r²SCAN run on La6N5F (C2/m) finished: shear modulus = 63.0 GPa, modulus of elasticity = 160 GPa, Poisson's ratio σ = 0.27, mass per unit volume = 6.92 g cm⁻³, incompressibility K = 117 GPa, A^U = 0.07
r²SCAN run on titanium niobium chromium antimonide Ti8Nb2CrSb5 (I422) finished: shear modulus = 63.4 GPa, modulus of elasticity = 162 GPa, Poisson's ratio σ = 0.28, mass per unit volume = 6.96 g cm⁻³, incompressibility K = 122 GPa, A^U = 0.37
r²SCAN run on CaYSn2 intermetallic (Amm2) finished: shear modulus = 32.8 GPa, modulus of elasticity = 82.2 GPa, Poisson's ratio σ = 0.25, mass per unit volume = 5.31 g cm⁻³, incompressibility K = 55.5 GPa, A^U = 0.83
r²SCAN run on Mg14MnSn intermetallic (Amm2) finished: shear modulus = 24.6 GPa, modulus of elasticity = 61.7 GPa, Poisson's ratio σ = 0.26, mass per unit volume = 2.43 g cm⁻³, incompressibility K = 42.2 GPa, A^U = 0.08